{"formula": "rhombohedral ZrBr", "sg": "R-3m", "xc": "rev-vdW-DF2", "volumetric mass density [g/cc]": 5.70, "energy relative to the most stable decomposition products [meV per atom]": -22, "DOS(EF) [per eV per atom]": 0.18}